Within hybrid DFT (HSE06), the (10-14) surface of La2CoMnO6 (space group R-3) (ending in O over O and La2CoMnO2, from the bulk band edges) is found to have an electron affinity (EA) of 3.73 eV. An oxygen-site vacancy in O4STe (space group No. 46) (8c site (0.07, 0.64, 0.5)) was studied in DD-RSH-CAM (remark: By its imaginary polar vibration the perfect crystal would distort at 0 K, and these numbers are for the undistorted form), where its (-2/-1) thermodynamic transition level above the valence band edge equals 3.47 eV and its (-2/-1) thermodynamic transition level below the conduction band edge equals 2.09 eV. the Ba6Bi3O2(101) surface (space group No. 139) (top layer Ba, then O) was studied in r2SCAN+rVV10, where its vacuum work function equals 2.73 eV. A substitutional scandium impurity at the hafnium site neighboring a substitutional yttrium impurity at the zirconium site in HfO4Zr (space group No. 7) (ordered arrangement of the alloy atoms) was studied in DFT (r2SCAN) (remark: the host may rearrange around Sc_Hf–Y_Zr(+2); the host may rearrange around Sc_Hf–Y_Zr(+1)), where its (+1/+2) thermodynamic transition level above the valence band edge equals -0.16 eV. Fe on Si's site in BaSiN2 (space group Cmce) was studied in hybrid DFT (HSE06), where its (+1/+2) thermodynamic transition level above the valence band edge equals 0.03 eV, its (+1/+2) thermodynamic transition level below the conduction band edge equals 4.09 eV, its (0/+1) thermodynamic transition level above the valence band edge equals 0.51 eV, its (0/+1) thermodynamic transition level below the conduction band edge equals 3.61 eV, its (-1/0) thermodynamic transition level above the valence band edge equals 1.02 eV and its (-1/0) thermodynamic transition level below the conduction band edge equals 3.10 eV. Si in dilute solid solution in Li15Pd4 (space group No. 220) was studied in DFT (r2SCAN) (remark: it replaces Pd; with a chemical potential of -1.1 eV for the replaced atom), where its solution enthalpy referenced to the pure solute element equals -0.97 eV. Within r2SCAN+U, the F6LiMnV(110) surface (space group No. 102) (top layer F, then 2 F) is found to have an outward displacement of the outermost F atoms relative to the slab centre of -0.10 angstrom. A substitutional cobalt impurity at the boron site in hexagonal BN was studied in hybrid DFT (HSE06), where its (0/+1) thermodynamic transition level above the valence band edge equals 1.15 eV, its (0/+1) thermodynamic transition level below the conduction band edge equals 4.37 eV, its (-1/0) thermodynamic transition level above the valence band edge equals 2.64 eV, its (-1/0) thermodynamic transition level below the conduction band edge equals 2.88 eV, its (-2/-1) thermodynamic transition level above the valence band edge equals 5.46 eV and its (-2/-1) thermodynamic transition level below the conduction band edge equals 0.06 eV. Within DFT (r2SCAN), a random alloy of V0.75Cr0.25 (space group Im-3m) is found to have a volume per atom of 12.9 A^3/atom. Within DD-RSH-CAM, a molybdenum antisite on the magnesium site in Mg2Mo3O8 (space group No. 186) (Wyck. 2b, frac. coords. 1/3 2/3 0.44) (remark: further charges may be stable) is found to have a (+2/+3) thermodynamic transition level above the valence band edge of 0.18 eV, a (+2/+3) thermodynamic transition level below the conduction band edge of 3.47 eV, a (+1/+2) thermodynamic transition level above the valence band edge of 1.13 eV, a (+1/+2) thermodynamic transition level below the conduction band edge of 2.51 eV, a (0/+1) thermodynamic transition level above the valence band edge of 2.81 eV and a (0/+1) thermodynamic transition level below the conduction band edge of 0.83 eV. Within r2SCAN with HSE06 band edges, a substitutional nitrogen impurity at the oxygen site in Ca3In2O12Si3 (space group No. 230) is found to have a number of unpaired electrons in the +2 charge state of 1, a number of unpaired electrons in the +1 charge state of 0.00, a number of unpaired electrons in the 0 charge state of 1 and a number of unpaired electrons in the -1 charge state of 0.00. P on Te's site next to a vacancy of Zn in ZnTe (space group F-43m) was studied in DFT (r2SCAN) (remark: the host may rearrange around P_Te–v_Zn(+1); P_Te–v_Zn can rearrange into a lower defect), where its (-1/+1) thermodynamic transition level above the valence band edge equals 0.08 eV. Within r2SCAN with HSE06 band edges, interstitial oxygen in 2H-CuInO2 is found to have a number of unpaired electrons in the +1 charge state of 1 and a number of unpaired electrons in the 0 charge state of 2. Within DD-RSH-CAM, a substitutional arsenic impurity at the selenium site in monoclinic InSe (space group No. 12) is found to have a (-1/+1) thermodynamic transition level above the valence band edge of 0.39 eV and a (-1/+1) thermodynamic transition level below the conduction band edge of 1.29 eV. Within r2SCAN+rVV10, the C6H4Cl3CsN2O3(010) surface (space group No. 11) (top layer O, then H) is found to have a surface energy γ of 0.19 J/m^2. Within r2SCAN+rVV10 with HSE06 band edges, Ca8AsP3I4 (space group R-3m) is found to have a p-type doping limit above the VBM of 0.28 eV and an n-type doping limit below the CBM of -0.46 eV.